formula, symmetry, case, method, remark, result
VNbO4, Pmma, -1.5% uniaxial strain along [010], PBE, -, longest V–neighbour distance in the first coordination sphere 2.035 angstrom; average strain perpendicular to the loading direction 0.558 %
orthorhombic In2GaAlAs4, "Pmm2, No. 25", +2.4% biaxial strain in the (010) plane, CHGNet 0.3.0 (machine-learned potential), -, E_strained − E_unstrained 4.351 meV/atom; mean in-plane normal stress in the tension-positive convention 1.087 GPa
rhombohedral NaYAsBr, "R3m, No. 160", -1% biaxial strain in the (0001) plane, LDA, without LO-TO splitting, maximum zone-center phonon frequency (no LO-TO splitting) 216 cm-1
tetragonal Rb3Na2Br5, "I4/mmm, No. 139", +3% biaxial strain in the (001) plane, RPBE, -, volume per atom 42.8 Å³/atom